Calculated properties

Task: estimate the r2SCAN result for MgTa3Ru4 (I4/mmm).
Answer: ε1 at 633 nm 16 and imaginary permittivity ε″ at 633 nm 26

Task: estimate the r2SCAN + spin-orbit coupling result for Bi6MgO4(AsO4)4 (P-1).
Answer: hole-band spin splitting 0.00 meV, valence-band spin-splitting constant 0.00 eV Å, conduction-band spin splitting 0.00 meV and conduction band spin splitting parameter αc 0.00 eV Å

Task: estimate the r2SCAN+rVV10 result for SiH2Se (Pnna).
Answer: ΔHf -0.20 eV atom⁻¹

Task: estimate the r2SCAN result for TiRhZn6 (P-6m2).
Answer: unscreened plasma energy of the conduction electrons 2.46 eV, minimum Drude plasma frequency over polarization directions 2.40 eV, first (lowest) plasmon energy 14.61 eV, solar absorptance of an opaque sample 47 %, VLT (10 nm film) 23 % and bandwidth of hyperbolic dispersion 0.00 eV

Task: estimate the r2SCAN result for Y3Cu4Ge4 (Immm).
Answer: Im ε_inter at ħω = 3 eV 17 and Im ε_inter at ħω = 5 eV 9.4

Q: What does r2SCAN give for Zr2Mn3Ir (R-3m)?
A: The absolute value of the nuclear quadrupole coupling constant of manganese is 28.8 MHz and the Mn NQR frequency ν_NQR (highest line) is 8.43 MHz.

Q: What does r2SCAN+rVV10 give for Rb3KTl2Cl6 (C2/m)?
A: The mh* (17° from a) is 4.5 m_0, the hole effective mass along b is 8.7 m_0 and the hole effective mass at 17° from the c* axis is 12 m_0.

Q: What does r2SCAN+U give for CuCoF7 (Imma)?
A: The principal component of the electric field gradient at the copper site is -2.37 ×10²¹ V/m², the Cu quadrupolar asymmetry parameter ηQ is 0.37, the absolute value of the nuclear quadrupole coupling constant of copper is 12.6 MHz, the Cu NQR frequency ν_NQR (highest line) is 6.43 MHz, the principal component of the electric field gradient at the cobalt site is 17.9 ×10²¹ V/m² and the Co quadrupolar asymmetry parameter ηQ is 0.16.